According to LDA, Y6Sb2As3Te (space group P-1) has a density of states within about 0.4 eV of the Fermi energy of 0.228 states/eV per atom.
According to HSE12s, neutral antisite yttrium on the indium sublattice (site 1 of 4) in MgY2In9 (space group No. 123) (24-site supercell) has a density of states within about 0.4 eV of the Fermi energy of 0.431 states/eV per atom.
According to HISS, zinc substituting for iridium in A15 Nb3Ir (substitution level 1/8) has a density of states within about 0.4 eV of the Fermi energy of 0.490 states/eV per atom.
According to LDA, cobalt substituting for iron in FePd3 (space group No. 194) (substitution level 1/6) has a density of states within about 0.4 eV of the Fermi energy of 1.015 states/eV per atom, a spin polarization near the Fermi level of -45.47 %, a cell spin magnetic moment of 23.35 μ_B and a highest spin moment of any atom of 3.166 μ_B.
At the rev-vdW-DF2 level, iodine substituting for selenium (next to 3 Nb) in NbMoS2Se2 (space group No. 156) (substitution level 1/8) shows a density of states within about 0.4 eV of the Fermi energy of 0.317 states/eV per atom.
According to r²SCAN+SOC, Ru substituting for Rh in TaRhNiCu (space group I-4m2) (20% Ru) has a density of states within about 0.4 eV of the Fermi energy of 0.468 states/eV per atom.
According to r²SCAN, molybdenum substituting for vanadium in Y2VIr3 (space group No. 166) (substitution level 1/4) has a density of states within about 0.4 eV of the Fermi energy of 0.545 states/eV per atom.
At the HSE06 level, a neutral nitrogen monovacancy in HfZrN2 (space group No. 187) (48-site supercell) shows a density of states within about 0.4 eV of the Fermi energy of 0.227 states/eV per atom.
According to HSE06, Li substituting for Ag in hcp Ag (space group P63/mmc) (2.78% Li) has a density of states within about 0.4 eV of the Fermi energy of 0.239 states/eV per atom.
According to r²SCAN, AgIn12Bi6 (space group No. 148) has a density of states within about 0.4 eV of the Fermi energy of 0.466 states/eV per atom.
At the PBEsol level, a neutral Y interstitial in Y5Au2Sb (space group I4/mcm) (32-atom cell) shows a density of states within about 0.4 eV of the Fermi energy of 0.882 states/eV per atom.
At the HSE06 level, yttrium substituting for gadolinium in GdLa3O (space group No. 65) (substitution level 1/6) shows a density of states within about 0.4 eV of the Fermi energy of 0.693 states/eV per atom, a spin polarization near the Fermi level of 0.59 %, a cell spin magnetic moment of 7.267 μ_B and a highest spin moment of any atom of 7.862 μ_B.
At the r²SCAN level, Ca substituting for Y (next to 6 Zn) in YZnSn (space group P63/mmc) (1 in 12) shows a density of states within about 0.4 eV of the Fermi energy of 0.141 states/eV per atom.
According to OFR2, tin substituting for platinum in A15 Cr3Pt (space group No. 223) (dopant: Sn, 25%) has a density of states within about 0.4 eV of the Fermi energy of 1.133 states/eV per atom.
At the PBEsol level, Zn substituting for Ge in ScFeGe (space group I4/mmm) (1 in 10) shows a density of states within about 0.4 eV of the Fermi energy of 0.680 states/eV per atom, a spin polarization near the Fermi level of -25.56 %, a cell spin magnetic moment of 3.579 μ_B and a highest spin moment of any atom of 0.573 μ_B.
According to HSE06, Ca3Mg7In4 (space group No. 2) has a density of states within about 0.4 eV of the Fermi energy of 0.386 states/eV per atom.
At the rVV10 level, Ti2Pd3Te8Se2 (space group No. 156) shows a density of states within about 0.4 eV of the Fermi energy of 0.675 states/eV per atom.
According to PBEsol, a neutral lanthanum monovacancy (site 3 of 5) in MgLa14Bi (space group No. 123) (32-site supercell) has a density of states within about 0.4 eV of the Fermi energy of 1.414 states/eV per atom.
According to r²SCAN, A15 V3Ge (space group No. 223) has a density of states within about 0.4 eV of the Fermi energy of 1.198 states/eV per atom.
According to HSEsol, potassium substituting for lanthanum (next to 2 Ge and 1 In) in La4InGe (space group No. 11) (substitution level 1/16) has a density of states within about 0.4 eV of the Fermi energy of 0.798 states/eV per atom.
At the HSE06 level, iron substituting for copper in TaCo4Cu (space group No. 216) (substitution level 1/4) shows a density of states within about 0.4 eV of the Fermi energy of 0.436 states/eV per atom, a spin polarization near the Fermi level of -14.01 %, a cell spin magnetic moment of 29.78 μ_B and a highest spin moment of any atom of 3.581 μ_B.
According to PBEsol, Zn substituting for Ag (next to 8 Ag and 4 Au) in AuAg2 (space group Fddd) (1 in 16) has a density of states within about 0.4 eV of the Fermi energy of 0.281 states/eV per atom.
According to PBEsol, a neutral aluminum monovacancy (site 2 of 10) in CoAl5 (space group No. 156) (48-site supercell) has a density of states within about 0.4 eV of the Fermi energy of 0.516 states/eV per atom, a spin polarization near the Fermi level of -13.67 %, a cell spin magnetic moment of 4.609 μ_B and a highest spin moment of any atom of 0.752 μ_B.
At the PBEsol level, indium substituting for antimony (8-fold site) in UAuSb2 (space group No. 129) (substitution level 1/16) shows a density of states within about 0.4 eV of the Fermi energy of 1.684 states/eV per atom, a spin polarization near the Fermi level of 1.35 %, a cell spin magnetic moment of 0.538 μ_B and a highest spin moment of any atom of 2.153 μ_B.